Ru(CO) adsorbed on the Ru(10$\bar{1}$1) surface / rev-vdW-DF2 / shortest adsorbate-surface Ru-Ru bond length 2.49 angstrom / d$_{min}$(C–Ru), adsorbate C to surface Ru 1.98 angstrom / intra-adsorbate Ru–C bond length 2.11 angstrom / intra-adsorbate Ru–O bond length 2.21 angstrom / intra-adsorbate C–O bond length 1.24 angstrom